Zr6BSb2 (P-62m, hexagonal) / PET-OMat-S (machine-learned potential) / bulk modulus B 115 GPa
ZrPd3Hg4 (I4/mmm, tetragonal) / MACE-MPA-0 (machine-learned potential) / bulk modulus B 99 GPa
Mg4Cu2Zn (R-3m, rhombohedral) / PET-OMAD-S (machine-learned potential) / bulk modulus B 55 GPa
PrY3Cu8P8 (I4mm, tetragonal) / PET-OMat-S (machine-learned potential) / bulk modulus B 105 GPa
Ba2SrCaTi4O12 (I4mm, tetragonal) / rigid-ion Morse (force field) (remark: doubtful) / bulk modulus B 167 GPa
Ti3Rh6SnGe2 (Immm, orthorhombic) / PET-OMAD-S (machine-learned potential) / bulk modulus B 197 GPa
RbAg2Cl3 (Immm, orthorhombic) / PBEsol / bulk modulus B 28 GPa
LaGd3Cd12 (P-6m2) / MACE-MPA-0 (machine-learned potential) / bulk modulus B 43 GPa
LuHOS (P21/m, monoclinic) / r²SCAN / bulk modulus B 80 GPa
Mo2WPt6Ni3 (Cmmm, orthorhombic) / MACE-MPA-0 (machine-learned potential) / bulk modulus B 236 GPa
NaLi2Rh3S6 (R-3) / PBEsol / bulk modulus B 74 GPa
LaTl5S4 (C2/m) / PBEsol / bulk modulus B 22 GPa
LiCd2GaSeS3 (Cm) / MACE-MPA-0 (machine-learned potential) / bulk modulus B 42 GPa
In5Ga2N7 (I-4m2, tetragonal) / GFN1-xTB (tight binding) / bulk modulus B 83 GPa
MgAg2Cu (I-4m2) / PET-OMat-S (machine-learned potential) / bulk modulus B 82 GPa
ScFe4Ga4Al4 (I4/mmm, tetragonal) / r²SCAN (remark: doubtful) / bulk modulus B 106 GPa
Sc6Rh5Ge (Immm, orthorhombic) / PBEsol / bulk modulus B 141 GPa
V3Cr3Ge2 (R32) / PBEsol / bulk modulus B 229 GPa
Pb3SSeTe (C2/m, monoclinic) / PBEsol / bulk modulus B 51 GPa
Fe2Co3Ni4 (C2/m) / PBEsol / bulk modulus B 226 GPa
Cs2NiPdC4N4Br2 (I4/mmm, tetragonal) / PBEsol / bulk modulus B 36 GPa
SnSe5 (C2/m, monoclinic) / MACE-MPA-0+D3(BJ) (machine-learned potential) / bulk modulus B 37 GPa
Rh2As2TeSe (P21) / HSE06 / bulk modulus B 142 GPa
Hf2ZrNbN3 (R3m, rhombohedral) / PET-OMat-S (machine-learned potential) (remark: doubtful: the cell is unstable against strain in DFT) / bulk modulus B 204 GPa